With RPBE at r2SCAN's lattice, we obtain for a pair made of boron on the germanium site and the hydrogen interstitial in zinc blende Si0.5Ge0.5 (an ordered alloy, charge 0, C3v symmetry, local vibrational mode: the highest of 6, an asymmetric B-H-Si stretch) (remark: rough, as the stretch pulls hard on its neighbours) a vibrational wavenumber in the harmonic approximation using a cell with 64 sites and a single k point of 1900 cm^-1.

Calculations on the gas-phase reaction MoH2Cp2 + Si(O)(OSiH3)2 → MoH(OSiH(OSiH3)2)Cp2 (second reactant: a molecular model of a silanone, which is an Si=O; surface modeled: silica) with transition-state theory with Eckart tunneling on ωB97M-V//ωB97X-D3(BJ) (remark: not checked against measurements; overstated, as the saddle lies below the reactants) yield a log10(k∞/cm³ molecule⁻¹ s⁻¹) at 100 °C of -12.2, a log10(k∞/cm³ molecule⁻¹ s⁻¹) at 200 °C of -13.1, a log10(k∞/cm³ molecule⁻¹ s⁻¹) at 300 °C of -13.6 and a log10(k∞/cm³ molecule⁻¹ s⁻¹) at 400 °C of -13.9.